Calculated properties

## Gd_Hf–V_O pair at the 180° (010) DW in polar o-phase Hf0.5Zr0.5O2 (Pca2_1), with the tetragonal pattern reversed and the polar layers in register, which is locally Pbca, cations ordered in planes that alternate along c, charge +1, defect at (0, 0, 0) and (0.25, -0.25, -0.25) of the non-polar parent's cell, 3-fold O site, one defect per 53 Å² of wall
r2SCAN+rVV10 results
remark: not checked against measurements; the defect partly reverses its neighbours; the defect changes its form as the wall passes; the defect's form is only metastable; uncorrected for its images' field, which can attract the wall
size of its energy difference between the two domains: 0.260 eV